DFT results

(0001)-oriented β-Si3N4 with surface concentrations of 6.0 × 10¹⁴ NH2/cm² and 6.0 × 10¹⁴ NH/cm², C atom (in a molecule with no bond to the surface; bonded to 3 H and Hf) of intact adsorbed Hf(MeCp)2Me(OMe), coverage 0.67 × 10¹⁴ cm⁻² by r²SCAN on r²SCAN+rVV10 geometries => net Bader charge of the carbon atom in the ground state -0.43 e, QTAIM charge of C in the presence of the core hole, including the hole's charge -1.21 e, adsorbate Bader electron gain in the core-hole state (overstates charge transfer) 0.05